First-principles data

compound & symmetry & case & functional & remark & result \\
\hline
SrLaAgSn & F-43m & - & AM05 & - & electronic DOS in a window of about ±0.2 eV centered on the Fermi energy 0.510 states/eV per atom; average Fermi velocity 3.269 10⁵ m/s \\
Ni5Ag3 & Cmmm & - & PBEsol+SOC & - & electronic DOS in a window of about ±0.2 eV centered on the Fermi energy 1.418 states/eV per atom; largest atomic spin magnetic moment 0.508 μB; largest absolute orbital contribution to an atom's magnetic moment 0.058 μB \\
AuSbSe2 & R-3m & lattice parameters set to AuIrSe2 values & vdW-DF-C09 & - & electronic DOS in a window of about ±0.2 eV centered on the Fermi energy 0.070 states/eV per atom \\
Sc2AgZn & Cmcm & - & PBEsol & - & electronic DOS in a window of about ±0.2 eV centered on the Fermi energy 0.815 states/eV per atom; arithmetic mean of the Voigt and Reuss shear moduli 32.40 GPa; isotropic Young's modulus in the Voigt–Reuss–Hill (VRH) scheme 86.42 GPa; polycrystalline Poisson's ratio ν (Hill average) 0.334; longitudinal wave speed cL in a polycrystal 4.712 km/s; isotropic aggregate VS 2.355 km/s \\
Nb3Mo5 & C2 & - & HSEsol & - & electronic DOS in a window of about ±0.2 eV centered on the Fermi energy 0.387 states/eV per atom \\
Mg6In2N & Fm-3m & - & SCAN+rVV10 & - & electronic DOS in a window of about ±0.2 eV centered on the Fermi energy 0.426 states/eV per atom \\
TiMoSi3C5 & P3m1 & - & PBEsol & - & electronic DOS in a window of about ±0.2 eV centered on the Fermi energy 0.330 states/eV per atom \\
fluorite-type CoSi2 & Fm-3m & - & LDA & - & electronic DOS in a window of about ±0.2 eV centered on the Fermi energy 0.335 states/eV per atom; average Fermi velocity 7.649 10⁵ m/s \\
ZrAgGa & C2/m & - & BEEF-vdW & - & electronic DOS in a window of about ±0.2 eV centered on the Fermi energy 0.641 states/eV per atom \\
SnGe3 & R-3m & - & r2SCAN+SOC & - & electronic DOS in a window of about ±0.2 eV centered on the Fermi energy 0.028 states/eV per atom \\
Pt2AgB & R3m & - & LDA & - & electronic DOS in a window of about ±0.2 eV centered on the Fermi energy 0.247 states/eV per atom; average Fermi velocity 6.738 10⁵ m/s \\
ScPtCuIn & F-43m & - & LDA & - & electronic DOS in a window of about ±0.2 eV centered on the Fermi energy 0.504 states/eV per atom; average Fermi velocity 5.589 10⁵ m/s \\
Hf3MoC4 & Pm-3m & - & WC & - & electronic DOS in a window of about ±0.2 eV centered on the Fermi energy 0.356 states/eV per atom \\
RhAg4 & I4/m & +2.4% uniaxial strain along [001], other dimensions held & PBEsol & - & electronic DOS in a window of about ±0.2 eV centered on the Fermi energy 0.494 states/eV per atom; E_strain 4.887 meV/atom; tension-positive uniaxial stress 3.994 GPa \\
LaScSb & I4/mmm & - & r2SCAN-L & - & electronic DOS in a window of about ±0.2 eV centered on the Fermi energy 1.411 states/eV per atom \\
Pt2AuCu3 & P4/mmm & - & LDA & doubtful: the average over energy may be far from the value at the Fermi level itself, and can even change the other way & electronic DOS in a window of about ±0.2 eV centered on the Fermi energy 0.394 states/eV per atom \\
Ca2RhAl3 & R-3m & - & LDA & - & electronic DOS in a window of about ±0.2 eV centered on the Fermi energy 0.495 states/eV per atom \\
Rh3In & Pm-3m & on the lattice of Pt3In & rev-vdW-DF2 & - & electronic DOS in a window of about ±0.2 eV centered on the Fermi energy 1.332 states/eV per atom; average Fermi velocity 2.662 10⁵ m/s \\
TaRuNiZn & F-43m & - & LAK & - & electronic DOS in a window of about ±0.2 eV centered on the Fermi energy 0.719 states/eV per atom; average Fermi velocity 3.524 10⁵ m/s \\
ZrPd3B & Pm-3m & - & PBEsol & - & electronic DOS in a window of about ±0.2 eV centered on the Fermi energy 0.937 states/eV per atom; C11 298.3 GPa; C12 136.0 GPa; C44 -10.91 GPa \\
MgFeNi2C & P4/mmm & -0.5% uniaxial deformation along [100] & PBEsol & - & electronic DOS in a window of about ±0.2 eV centered on the Fermi energy 0.501 states/eV per atom; spin polarization P close to the Fermi level -14.66 %; largest atomic spin magnetic moment 0.346 μB; E_strain 0.272 meV/atom; tension-positive uniaxial stress -1.726 GPa \\
SrZn2AgGa & I4mm & on the lattice of SrZn2InGa & HSEsol & - & electronic DOS in a window of about ±0.2 eV centered on the Fermi energy 0.453 states/eV per atom \\
CaLa2Zn & P4/mmm & +1.6% biaxial strain in the (100) plane & PBEsol+D3(BJ) & - & electronic DOS in a window of about ±0.2 eV centered on the Fermi energy 0.951 states/eV per atom; average Fermi velocity 2.510 10⁵ m/s; E_strain 1.772 meV/atom; average in-plane stress (tensile positive) 0.661 GPa \\
SrCaPtAu & F-43m & - & LAK & - & electronic DOS in a window of about ±0.2 eV centered on the Fermi energy 0.488 states/eV per atom; average Fermi velocity 6.691 10⁵ m/s \\
Zr4CO & P2/m & - & MS0 & - & electronic DOS in a window of about ±0.2 eV centered on the Fermi energy 0.830 states/eV per atom \\
Zr3S4Te2 & P3m1 & -3% biaxial strain in the (0001) plane, other dimensions held & HSE12s & - & electronic DOS in a window of about ±0.2 eV centered on the Fermi energy 0.217 states/eV per atom \\
VNi6Bi & P4/mmm & (001)-plane biaxial strain: -2% & N12 & doubtful: the average over energy may be far from the value at the Fermi level itself, and can even change the other way & electronic DOS in a window of about ±0.2 eV centered on the Fermi energy 0.777 states/eV per atom \\
Mo2Ag2Cu & I4mm & at 4 GPa & optB88-vdW & - & electronic DOS in a window of about ±0.2 eV centered on the Fermi energy 0.696 states/eV per atom \\
Zr5Mo & C2/m & under biaxial strain of +2.4% in the (001) plane, other dimensions fixed & r2SCAN+D3(BJ)-ATM & - & electronic DOS in a window of about ±0.2 eV centered on the Fermi energy 1.268 states/eV per atom; E_strain 17.84 meV/atom; average in-plane stress (tensile positive) 5.243 GPa \\
NbPt2Se4Te2 & C2/m & - & optPBE-vdW & - & electronic DOS in a window of about ±0.2 eV centered on the Fermi energy 0.822 states/eV per atom \\
TaNi5 & Cmmm & (001)-plane biaxial strain: -0.75% & r²SCAN & - & electronic DOS in a window of about ±0.2 eV centered on the Fermi energy 0.787 states/eV per atom; E_strain 1.289 meV/atom; average in-plane stress (tensile positive) -2.325 GPa \\
Zr3W & Pm-3n & - & HSEsol+SOC & - & electronic DOS in a window of about ±0.2 eV centered on the Fermi energy 1.200 states/eV per atom \\